Task: estimate the transition-state theory on rev-vdW-DF2//r2SCAN+rVV10 result for (2,4-dimethylpentadienyl)(ethylcyclopentadienyl)ruthenium adsorbed on amorphous HfO2 with 6.7 OH per nm² (1.19 nm² cell, gas at 10 Pa) (remark: not checked against measurements; one patch of a glass that a learned potential made).
Answer: log10(θ) at adsorption-desorption equilibrium for the intact molecule, 250 °C, reactions ignored -4.0

Q: What does harmonic transition-state theory on RPBE//rev-vdW-DF2 give for the reaction BH* → B* + H* on Mo(110) precovered with 8.9 Cl per nm² (1.12 nm² cell) (remark: the surface itself rearranges; the layer rearranges into a higher form than its reference, and a lower one may exist; an adsorbed atom has sunk below the surface; the barrier may be too high, as the path starts above the reactants' lowest state)?
A: The log10 of the reverse reaction rate per site in s⁻¹ at unit coverages and 300 °C is 4.3.

Q: What does PBE0-D3(BJ) give for the gas-phase reaction Mg(OEt)2 → Mg(OH)(OEt) + C2H4?
A: The absolute value of the TS imaginary frequency is 1295 cm⁻¹, the R<sub>TS</sub>(C-H) for bond breaking is 1.627 Å, the R<sub>TS</sub>(O-C) for bond breaking is 1.599 Å and the R<sub>TS</sub>(O-H) for bond formation is 1.103 Å.

Q: What does r2SCAN on r2SCAN+rVV10 geometries give for an O atom (in C3H9O3Si; bonded to C and Si; accepting an H bond from O) of the adsorbed product of the step O-H* + SiPh(OMe)3 → O-Si(OMe)3* + C6H6 on amorphous SiO<sub>2</sub> with 4.1 OH groups/nm² (at a coverage of 0.69/nm²) (remark: one small patch, and a learned potential made the glass; the surface is metastable, as it has a lower form; the product may have lower forms)?
A: The ground-state Bader charge of O is -1.38 e, the Q<sub>Bader</sub> of O (final state, incl. core-hole charge) is -0.78 e and the gain in QTAIM electron population of the adsorbate due to the core hole (exaggerates the charge transfer) is 0.10.